Computed values

r2SCAN+rVV10 gives RhPdAg2Cd4 (P4/mmm) a density ρ of 10.46 g/cm³, a formation energy with respect to competing phases of 18 meV per atom, a cohesive energy of the solid of 2.94 eV per atom and an electronic density of states at the Fermi level N(EF) of 0.32 per eV per atom.

DFT-PBE predicts that DyPdGa2 (Cmcm, orthorhombic) has a density ρ of 9.07 g/cm³, a formation energy with respect to competing phases of -37 meV per atom and an electronic density of states at the Fermi level N(EF) of 0.43 per eV per atom.

In experiments on MgMnF6 (R-3), the density is 3.39 g/cm³ (LiSbF6 type, X-ray density). r2SCAN+U gives MgMnF6 (R-3, rhombohedral) a density ρ of 3.43 g/cm³.

DFT-PBE predicts that Zr2FeCoSb2 (P-4m2, tetragonal) has a density ρ of 7.80 g/cm³, a formation energy with respect to competing phases of -84 meV per atom, a cohesive energy of the solid of 5.21 eV per atom and an electronic density of states at the Fermi level N(EF) of 0.57 per eV per atom.

DFT-r2SCAN gives K2MoCl6 (I4/mmm, tetragonal) a density ρ of 2.66 g/cm³, a formation energy with respect to competing phases of -35 meV per atom and a cohesive energy of the solid of 3.37 eV per atom.

Experiment gives MoB2 (R-3m) a density of 7.12 g/cm³ (rhomb). Experiment gives MoB2 (phase not stated) a cohesive energy of 446.1 kcal/mol (derived from formation enthalpy at 298 K). DFT-r2SCAN gives β-MoB2 (R-3m) a density ρ of 7.14 g/cm³, a formation energy with respect to competing phases of -51 meV per atom, a cohesive energy of the solid of 6.45 eV per atom and an electronic density of states at the Fermi level N(EF) of 0.30 per eV per atom.

DFT-r2SCAN gives CaRuGeH (P4/nmm, tetragonal) a density ρ of 5.36 g/cm³, a formation energy with respect to competing phases of 119 meV per atom, a cohesive energy of the solid of 4.16 eV per atom and an electronic density of states at the Fermi level N(EF) of 0.40 per eV per atom.

r2SCAN+D4 predicts that AlSbO3 (R-3, rhombohedral) has a density ρ of 4.68 g/cm³ and a formation energy with respect to competing phases of -1 meV per atom.

Experimentally, Pb(OH)Cl (Pnma) has a density of 6.24 g/cm³ (laurionite). r2SCAN+rVV10 predicts that laurionite (Pb(OH)Cl) has a density ρ of 6.30 g/cm³, a formation energy with respect to competing phases of -36 meV per atom and a cohesive energy of the solid of 3.73 eV per atom.

In experiments on Mg(OH)2 (brucite, P-3m1), the density is 2.36 g/cm³. rev-vdW-DF2 gives Mg(OH)2 (Cmc2_1, orthorhombic) a density ρ of 2.46 g/cm³ and a formation energy with respect to competing phases of 33 meV per atom.

DFT-PBE predicts that K2OsNCl5 (I4mm, tetragonal) has a density ρ of 3.12 g/cm³, a formation energy with respect to competing phases of 99 meV per atom and a cohesive energy of the solid of 3.53 eV per atom.

DFT-PBE predicts that MgPa2O6 (P42/mnm) has a density ρ of 7.44 g/cm³, a formation energy with respect to competing phases of 3 meV per atom and a cohesive energy of the solid of 7.16 eV per atom.